First-principles data

According to r2SCAN+rVV10, RbSrAs (space group P4/nmm) has a volume per atom of 39 Å^3/atom.

According to DFT-r2SCAN, KTe₃O₆F (space group R3̄) has an average Bader volume of K of 20.3 Å^3, an average Bader volume of Te of 17.8 Å^3, an average Bader volume of O of 15.8 Å^3 and an average Bader volume of F of 13.6 Å^3.